Simulation summary

crystal  functional  theoretical band gap [eV]  measured
L10 PtCo  PBEsol  0.00  PtCo (phase not stated): band gap 0 eV (metallic, no gap)